Calculated properties

[PBEsol on r2SCAN+rVV10 geometries] substrate-free HfO2 film with a thickness of 6 cation layers, cut parallel to the (001) plane of the polar Pca21 crystal, P along [001], 1×2 supercell, 2 each of OH⁻ on the (+) polar surface and H⁺ on the (−) polar surface, Hf-site doping with 2 Lu plus 1 O vacancy per 52 Å² supercell, Lu in cation layer 1 counted from the (−) surface (remark: not checked against measurements): solution energy (taking up bixbyite Lu2O3 and giving off monoclinic HfO2) = -0.247 eV per Lu